| Compound | Symmetry | System | Method | Lowest optical phonon at the zone centre (negative if imaginary) [cm⁻¹] | Mean electronic relative permittivity | Long-wavelength refractive index (mean over directions) | expt. |
|---|---|---|---|---|---|---|---|
| HfO2 | Pca21 | +1.6% uniaxial strain along [010], other dimensions held | PBEsol | 118.5 | 5.075 | 2.253 | unstrained HfO2 (phase not stated): electronic permittivity 4 (refractive index squared), refractive index 1.95 (infrared) |